formula & system & functional & remark & ⁶⁷Zn NQCC (C_Q) [MHz] \\
\hline
amorphous InGaZnO$_4$ cooled from the melt at 270 K/ps & Zn atom (bonded to 4 O; 3.34 Å from the defect) at interstitial H (charge -1; as H on metal; nearest metals Zn at 1.6 Å, Ga at 2.4 Å, Ga at 2.6 Å, Zn at 3.3 Å and Zn at 3.4 Å) & HSE06 on r²SCAN geometries & such values missed their lab check; a learned potential made the glass; usually not the lowest form at this charge; includes a lasting rearrangement of the glass & 29.3 \\